Task: estimate the r²SCAN result for a Re substitutional on Si (ReSi) in α-quartz silicon(IV) oxide in P3₂21.
Answer: nearest-neighbour distance dNN of Re (neighbour: O), charge +2 1.78 Å, displacement of Re from the lattice site in charge state +2 0.02 Å, nearest-neighbour distance dNN of Re (neighbour: O), charge +1 1.85 Å, displacement of Re from the lattice site in charge state +1 0.05 Å, nearest-neighbour distance dNN of Re (neighbour: O), charge 0 1.87 Å and displacement of Re from the lattice site in charge state 0 0.07 Å

Q: What does HSE06 give for a Re substitutional on Ti (ReTi) in anatase titanium(IV) oxide?
A: The nearest-neighbour distance dNN of Re (neighbour: O), charge +3 is 1.83 Å, the displacement of Re from the lattice site in charge state +3 is 0.00 Å, the nearest-neighbour distance dNN of Re (neighbour: O), charge +2 is 1.82 Å, the displacement of Re from the lattice site in charge state +2 is 0.10 Å, the nearest-neighbour distance dNN of Re (neighbour: O), charge +1 is 1.85 Å and the displacement of Re from the lattice site in charge state +1 is 0.09 Å.

Q: What does HSE06 give for Re on Ga's site in ZnInGaO4 in R3m?
A: The nearest-neighbour distance dNN of Re (neighbour: O), charge +4 is 1.77 Å, the displacement of Re from the lattice site in charge state +4 is 0.00 Å, the nearest-neighbour distance dNN of Re (neighbour: O), charge +3 is 1.75 Å, the displacement of Re from the lattice site in charge state +3 is 0.07 Å, the nearest-neighbour distance dNN of Re (neighbour: O), charge +2 is 1.84 Å and the displacement of Re from the lattice site in charge state +2 is 0.00 Å.

Q: What does r²SCAN give for a Re substitutional on In (ReIn) in bixbyite indium sesquioxide (substitutional on Wyckoff letter d (multiplicity 24), surrounded by 6 oxygen atoms averaging 2.19 Å away)?
A: The nearest-neighbour distance dNN of Re (neighbour: O), charge +4 is 1.83 Å, the displacement of Re from the lattice site in charge state +4 is 0.04 Å, the nearest-neighbour distance dNN of Re (neighbour: O), charge +3 is 1.84 Å, the displacement of Re from the lattice site in charge state +3 is 0.05 Å, the nearest-neighbour distance dNN of Re (neighbour: O), charge +2 is 1.94 Å and the displacement of Re from the lattice site in charge state +2 is 0.02 Å.

Task: estimate the DD-RSH-CAM result for a Re substitutional on Zr (ReZr) in tetragonal zirconium oxide.
Answer: nearest-neighbour distance dNN of Re (neighbour: O), charge 0 1.99 Å, displacement of Re from the lattice site in charge state 0 0.01 Å, nearest-neighbour distance dNN of Re (neighbour: O), charge -1 2.09 Å and displacement of Re from the lattice site in charge state -1 0.00 Å

Task: estimate the HSE06 result for a Re substitutional on Hf (ReHf) in baddeleyite-type hafnium dioxide.
Answer: nearest-neighbour distance dNN of Re (neighbour: O), charge +3 1.81 Å, displacement of Re from the lattice site in charge state +3 0.03 Å, nearest-neighbour distance dNN of Re (neighbour: O), charge +2 1.84 Å, displacement of Re from the lattice site in charge state +2 0.06 Å, nearest-neighbour distance dNN of Re (neighbour: O), charge +1 1.94 Å and displacement of Re from the lattice site in charge state +1 0.05 Å

Q: What does DD-RSH-CAM give for a Re substitutional on Mg (ReMg) in normal spinel magnesium aluminium oxide (remark: this charge state isn't settled)?
A: The nearest-neighbour distance dNN of Re (neighbour: O), charge +5 is 1.70 Å, the displacement of Re from the lattice site in charge state +5 is 0.41 Å, the nearest-neighbour distance dNN of Re (neighbour: O), charge +4 is 1.71 Å, the displacement of Re from the lattice site in charge state +4 is 0.41 Å, the nearest-neighbour distance dNN of Re (neighbour: O), charge +3 is 1.82 Å and the displacement of Re from the lattice site in charge state +3 is 0.00 Å.

Task: estimate the r²SCAN result for rhenium at the tin position in tetragonal rutile O2Sn.
Answer: nearest-neighbour distance dNN of Re (neighbour: O), charge +2 1.91 Å, displacement of Re from the lattice site in charge state +2 0.00 Å, nearest-neighbour distance dNN of Re (neighbour: O), charge +1 1.96 Å, displacement of Re from the lattice site in charge state +1 0.00 Å, nearest-neighbour distance dNN of Re (neighbour: O), charge 0 2.04 Å and displacement of Re from the lattice site in charge state 0 0.00 Å